Simulation summary

Ca2WMoO8 (space group C2), +0.5% biaxial strain in the (010) plane by DFT (PBE) → longest O–X distance (X = first-shell neighbor) 1.935 Å, lattice strain Δd/d_0 of the (010) planes -0.718 %
tetragonal VZrC2 (vanadium zirconium carbide) (space group No. 123) by DFT (PBE) → ΔE_f -0.50 eV/atom
Hf3SnO8 (space group P-4m2) by r2SCAN0 → calculated smallest valence-to-conduction band gap at the same k-point 5.403 eV
layered perovskite MoSr2O4 (space group No. 139) by DFT (PBEsol) → cell volume per atom 13.8 A^3/atom